Formula & Case & Theory & Remark & Result \\
\hline
amorphous HfO2 with 6.7 OH per nm² & reaction O-[C3H9Si]* + Hf(NMe2)4 → O-Hf(NMe2)3* + [C3H9Si]NMe2 (Hf(NMe2)4 = tetrakis(dimethylamido)hafnium) at a full inhibitor layer of chlorotrimethylsilane (bound by SiMe3Cl + H* → SiC3H9* + HCl; 2.5 per nm²), less one molecule per cell,, 1.19 nm² cell & r2SCAN+rVV10 & not checked against measurements; from a constrained structure, not a true saddle; one patch of a glass that a learned potential made; other bonds change too & transition-state energy (relative to the separated reactants) -0.21 eV; activation barrier (from the adsorbed state) 0.86 eV \\
the gas-phase dissociation SbOF2 → SbF2 + O & - & CCSD(T)//ωB97X-D3(BJ) & not checked against measurements & bond dissociation energy at 0 K 3.18 eV \\
diamond(111), with one H on each top C atom & band of the bend of CH bonded to three C (mixed with the motion of the slab's own bonds; 8 modes per cell) at the reacting site before the step C-H* + SiMe3(NMe2) → C-SiMe3* + HNMe2, 0.9 nm² cell & r2SCAN+rVV10 & - & harmonic wavenumber of the band's lowest mode 1247 cm-1; harmonic wavenumber of the band's highest mode 1281 cm-1 \\
bare Cu(111) & Al atom (bonded to 3 F, and to Cu of the surface) of intact adsorbed AlF3, coverage 1.14 per nm² & PBEsol ΔSCF on r2SCAN+rVV10 geometries & not checked against measurements & core-level Al 2p3/2 binding-energy shift (relative to Al bonded to 3 F in gaseous AlF3, after adding the adsorbate-free surface's work function) -5.13 eV \\
aqueous cleavage of the Si-O bond of SiF3-OSi(CH3)3 (a cluster model of a silylated oxide or low-k film) by HF with H3O⁺ & associative mechanism, 3 additional explicit waters, preformed etchant complex at 1 mol/L & B3LYP-D4/C-PCM & this method missed its lab check & Gibbs energy rise at 25 °C (between the two points that set ωB97M-V's barrier) 53.4 kJ/mol \\
pristine C54-TiSi$_{2}$(001) & reaction Ru(tmm)(CO)3 → Ru(tmm)(CO)2* + CO* (with further changes of bonds; Ru(tmm)(CO)3 = tricarbonyl(trimethylenemethane)ruthenium), A = 1.57 nm² per cell & r2SCAN+rVV10 & not checked against measurements; other bonds change too; the slab has a lower form & reaction energy (from the separated reactants to the adsorbed products, with the surface annealed) -3.96 eV \\
low-cristobalite SiO$_{2}$ (101) facet terminated by single silanols at 4.9/nm² & C atom (in C8H19MoN2O; bonded to 3 H and C; one of 6 alike) of the adsorbed product of the step O-Mo(NtBu)2(NMe2)* + H2O → O-Mo(NtBu)2(OH)* + HNMe2 (earlier: Mo(NtBu)2(NMe2)2 binds at O-H and loses NMe2 as HNMe2), adsorbed at a surface density of 0.61 × 10¹⁴ per cm² & HSE06 ΔSCF on r2SCAN+rVV10 geometries & not checked against measurements; the product may have lower forms & core-level C 1s binding-energy shift (relative to C bonded to 3 H and C in gaseous Mo(NtBu)2(NMe2)2) 0.25 eV \\
amorphous ZrO$_{2}$ on an amorphous Al$_{2}$O$_{3}$ substrate & Zr atom (bonded to 5 O at 1.97 to 2.29 Å; 2.1 Å from the defect's centre; 0.4 Å into the amorphous ZrO2 from the interface) at an O vacancy (charge 0; 0.3 Å into the amorphous Al2O3 from the interface) in a stack & r2SCAN ΔSCF on HSE06 geometries & atoms' shifts narrowly missed their lab check; one small model of the interface & core-level Zr 3d binding-energy shift (relative to the same atom without the defect) -0.84 eV \\